gaseous CuO2 (name: copper dioxide) was studied in ωB97M-V//ωB97X-D3(BJ) (remark: not checked against measurements; a ground state's spin is unsure), where its first adiabatic ionization energy (cation relaxes to a rearranged structure) equals 10.24 eV.
One impact of a neutral 25 eV Ar atom on fluorinated (-111)-oriented surface of monoclinic-phase HfO2 with fluorine at 18.3 atoms per square nanometre (incident along the normal, aimed at a point 0.1 Å from the highest Hf atom, on a line that passes 0.54 Å from F 1.8 Å above the top and 0.10 Å from Hf at the top, slab at 0 K, depths below the host's highest atom, negative above it) was studied in r2SCAN molecular dynamics (remark: one trajectory, not a mean), where its projectile kinetic energy at 43.4 fs equals 3.79 eV, its projectile kinetic energy at 61.1 fs equals 2.10 eV, its projectile kinetic energy at 99.3 fs equals 2.68 eV, its projectile kinetic energy at 117.3 fs equals 3.33 eV, its projectile kinetic energy at 132.3 fs equals 3.46 eV and its projectile kinetic energy at 162.3 fs equals 3.52 eV.
Within r2SCAN+rVV10, the etch step (*O)2SiF2 + CHF3(g) → (*O)SiF3 + *OCHF2 (CHF3 breaking the Si-O back bond; once the site has reacted with 1 HF) on amorphous SiO2 with 4.1 OH per nm² (at the Si that starts bonded to F at 1.57, F at 1.58, O at 1.60 and O at 1.61 Å, whose 1.61 Å bond breaks, 1.45 nm² cell) (remark: one patch of a glass that a learned potential made; one site of one small amorphous model; the surface is metastable, as it has a lower form) is found to have a bond length d_Si–F in the product for the bond formed in the reaction of 1.58 Å and a bond length d_O–C in the product for the bond formed in the reaction of 1.37 Å.
Within rev-vdW-DF2, the reaction Ir(CH2CHCHCH2)(Cp)* → Ir(CH2CHCHCH2)* + (Cp)* on Ir(211) (remark: this method puts whole depositions too far uphill) is found to have a ΔE_rxn (species adsorbed separately) of -1.84 eV.
An O atom (bonded to 2 Ga and 1 Zn at 1.83 to 1.99 Å) (the lower in coupling of 2 such) in amorphous indium gallium zinc oxide with an atomic ratio of In:Ga:Zn = 1:3:2 (defect-free, quenched sample 4) was studied in LAK on r2SCAN geometries (remark: such values missed their lab check; a learned potential made the glass), where its ¹⁷O quadrupolar coupling constant C_Q equals 2.73 MHz.
Within r2SCAN-D4//ωB97X-D3(BJ), gaseous Hf(NMe2)(OH) (name: (dimethylamido)(hydroxo)hafnium) (remark: not checked against measurements) is found to have an ionization energy without geometry relaxation of 6.07 eV, an ionization energy (adiabatic) of 5.66 eV, an EA_ad of 0.44 eV and a VDE (anion) of 0.66 eV.
The reaction SiH4(g) → SiH3* + H* (dissociative adsorption) at the two atoms of one dimer (bare As and bare As) on clean GaAs(001)-β2(2×4) (the dimer is a top one, 2.55 nm² cell) was studied in transition-state theory on ωB97M-V//r2SCAN+rVV10 (remark: r2SCAN+rVV10 missed its lab check on barriers; a lower path may exist), where its common logarithm of the barrier-crossing frequency per free site, in s⁻¹, from the gas at 1 Torr and 400 °C equals -12.6, its common logarithm of the barrier-crossing frequency per free site, in s⁻¹, from the gas at 1 Torr and 550 °C equals -9.6, its common logarithm of the barrier-crossing frequency per free site, in s⁻¹, from the gas at 1 Torr and 700 °C equals -7.6, its log10 k_ads→TS (k in s⁻¹) at 400 °C equals -6.2, its log10 k_ads→TS (k in s⁻¹) at 550 °C equals -2.8 and its log10 k_ads→TS (k in s⁻¹) at 700 °C equals -0.5.
the aqueous reaction HF + H14Si9 (SMILES [SiH2]1[SiH]2[SiH2][SiH]3[SiH2][SiH]1[SiH2][SiH]3[SiH2]2) → H13FSi9 (SMILES F[Si]12[SiH2][SiH]3[SiH2][SiH]([SiH2][SiH]1[SiH2]3)[SiH2]2) + H2 (undissociated molecules at 1 mol/L in pure water, no explicit solvent) was studied in ωB97M-V/SMD//B3LYP-D4 (remark: checked against only a few measurements; the continuum hydrates HF too weakly), where its ΔG of reaction (25 °C) equals -67.8 kJ/mol and its Eel(products) − Eel(reactants) equals -63.1 kJ/mol.
the reaction CHOH* → HCO* + H* on Mo(321) was studied in RPBE//rev-vdW-DF2 (remark: not checked against measurements), where its ΔE_rxn (species adsorbed separately) equals -1.53 eV.
(dimethylamino)trimethylsilane adsorbed on amorphous InGaZnO4 surface bearing 6.9 OH groups per nm² (1.16 nm² cell) was studied in r2SCAN+rVV10 (remark: not checked against measurements; one patch of a glass that a learned potential made; the slab has a lower form), where its adsorption energy for molecular (undissociated) adsorption, negative if favorable equals -1.02 eV.
Tricarbonyl(trimethylenemethane)ruthenium adsorbed on a full inhibitor layer of aniline (bound by aniline → aniline*; 1.8 per nm²) on bare Pt(111) (1.67 nm² cell) was studied in optB88-vdW//r2SCAN+rVV10 (remark: not checked against measurements; it binds more strongly between the inhibitors), where its adsorption energy for molecular (undissociated) adsorption, negative if favorable equals -0.79 eV.
Within r2SCAN, a Ga atom (bonded to 4 O; to 5 O without the defect; 2.35 Å from the defect) at an O vacancy holding two H (charge 0; as two H on metals; the missing O was bonded to 3 In and 1 Ga; nearest metals In at 2.2 Å, In at 2.2 Å, In at 2.2 Å, Ga at 2.3 Å and In at 3.1 Å) in amorphous indium gallium zinc oxide with an atomic ratio of In:Ga:Zn = 4:1:1 (remark: not checked against measurements; a learned potential made the glass; with the core hole its sign may differ) is found to have an initial-state Ga 1s binding energy relative to the average for gallium in the defect-free film of 0.16 eV and an initial-state chemical shift of the Ga 1s XPS binding energy from the same atom's defect-free value of 0.25 eV.
A N-on-O substitution in cubic Y2O3 (Ia-3) (charge 0, spin 1/2, about C1 symmetry, nucleus: O with 4 Y at 2.26 to 2.33 Å, 3.04 Å from the atom with the most spin) was studied in PBEsol on HSE06 geometries, where its ¹⁷O isotropic hyperfine coupling constant equals -8.12 MHz, its ¹⁷O axial hyperfine parameter b with A∥ = a + 2b equals -6.81 MHz, its e²qQ/h for ¹⁷O equals 0.79 MHz and its N↑ − N↓ in the atom's Voronoi cell equals 0.043 electrons.
monoclinic (P21/c) ZrO2 with Al on 6.25% and Ce on 3.12% of cation sites and compensating vacancies on 1.56% of O sites (stress-free, one quasi-random Zr29Al2CeO63 cell) was studied in r2SCAN+rVV10, where its mean Bader net atomic charge on aluminum equals 2.59 e, its mean Bader net atomic charge on zirconium equals 2.68 e, its mean Bader net atomic charge on cerium equals 2.40 e and its mean Bader net atomic charge on oxygen equals -1.35 e.
the aqueous equilibrium [TaF5(OH)]⁻ + HF ⇌ [TaF6]⁻ + H2O was studied in DLPNO-CCSD(T)/CBS//B3LYP-D4 plus ωB97M-V/SMD solvation with no outer waters (remark: not checked against measurements, and ωB97M-V/SMD's mean absolute error on binding constants is 8.1 log units), where its logarithm of the equilibrium constant (log_10 K) at 25 °C equals 7.5.
Within ωB97M-V/SMD//B3LYP-D4, H3O⁺-assisted hydrolysis of Al(OH)2(H2O)–SbH2 (a cluster mimicking AlSb) at the Al–Sb bond in water (3 further explicit waters, etchant at 1 mol/L, hydrolysis) (remark: this method missed its lab check; the metal has fewer neighbors than in many solids, so may react far more easily than its film; the metal may hold too few waters; ωB97M-V's barriers on metals are below measured ones) is found to have a ΔE‡_elec(gas) contribution to ΔG‡ (25 °C) of 156.8 kJ/mol, a continuum solvation contribution to the Gibbs energy of activation at 25 °C of -125.4 kJ/mol, a ΔZPVE term in ΔG‡ (25 °C) of -0.9 kJ/mol, a thermal correction to ΔH‡ at 25 °C (ZPE not included) of -3.3 kJ/mol and a contribution of the entropy of activation to ΔG‡ at 25 °C (−TΔS‡) of 7.6 kJ/mol.
A Si atom (bonded to 3 Si at 2.36 to 2.42 Å; 0.0 Å from the defect's centre; 0.9 Å into the Si from the interface) at a Si dangling bond (backed by three Si, a centre of the Pb family) (charge -1; 0.9 Å into the Si from the interface) in a stack of SiO2 on Si(110) (model 2) was studied in r2SCAN ΔSCF on HSE06 geometries (remark: atoms' shifts narrowly missed their lab check; one small model of the interface; the frozen core made Si's shifts 12% too large in test molecules), where its Si 2p core-level shift relative to the same atom in the defect-free structure equals -1.54 eV.
Within HSE06, the O site occupied by N in a stack of amorphous Al2O3 between two Mo(110) contacts with an extra 6.2 O per nm² (1.0 Å from the electrode's outer plane at interface 1, at a site bonded to 1 Al + 3 Mo, 8.9×10¹³ per cm²) (remark: one site in one model; the defect moves or rebonds away from this site) is found to have a Bader electrons gained by the electrode from the defect of -0.17 and an atoms-in-molecules (AIM) net charge on the nitrogen atom of -1.63 e.
Within B2GP-PLYP-D3(BJ)//ωB97X-D3(BJ), the gas-phase dissociative electron attachment e⁻ + HfCp2(OMe)2 → HfCp2(OMe) + OCH3⁻ (remark: not checked against measurements) is found to have a minimum energy thermochemically required for the reaction at 0 K of 2.91 eV.
Within RPBE on rescaled r2SCAN geometries, a free-standing 3.1 nm thick (111) film of Cu (Fm-3m) (15 atomic layers, with 9 N atoms/nm² adsorbed in an ordered layer on the top face) (remark: not checked against measurements) is found to have an adsorption energy per N atom relative to ½ N2 (negative = bound, no ZPE) of 2.20 eV.
gaseous Se(NH2)2 (name: diamidoselenium) was studied in ωB97M-V//ωB97X-D3(BJ), where its Se 4p character of the orbital vacated on vertical ionization equals 93 %, its H 1s character of the orbital vacated on vertical ionization equals 5 % and its rms radius of the orbital vacated by ionization without geometry relaxation equals 1.4 Å.
Within r2SCAN+rVV10, N2H4 on pristine rutile-type TiO2(110) (coverage 0.87 per nm², intact) is found to have a surface deformation energy of 0.51 eV, a molecular deformation energy on adsorption of 0.19 eV, an interaction energy of the deformed adsorbate and surface of -2.68 eV, an adsorption energy contribution from nonlocal vdW correlation of -0.29 eV, a change in zero-point energy upon adsorption of 0.12 eV and a highest harmonic wavenumber of the adsorbate of 3497 1/cm.
Within ωB97X-D3(BJ), gaseous SiCl2(CH2CH2CH3)(OSiH2OSiH2OSiH2OSiH2Cl) is found to have a dipole moment of 1.08 D.
Within ωB97M-V without VV10//ωB97X-D3(BJ), gaseous MoClBr2 (name: dibromochloromolybdenum) (remark: not checked against measurements) is found to have an isotropic static electronic polarizability of 14.9 Å^3.